Simulation summary

[r2SCAN] defect chalcopyrite HgGa₂Se₄, ε_biax = -1% in the (110) plane: hole eff. mass (directional harmonic avg.) = 0.291 m₀, E(ε) − E(0) = 1.399 meV/atom, ⟨σ∥⟩ (tension positive) = -0.796 GPa
[optB88-vdW] cubic SrZrO₃ (remark: doubtful): hole eff. mass (directional harmonic avg.) = 1.262 m₀